{"formula": "vanadium silicide (VSi)", "sg": "Cmmm", "case": "keeping the TiSi lattice", "xc": "DFT-PBE", "density of states within about 0.2 eV of the Fermi energy [states/eV per atom]": 0.999}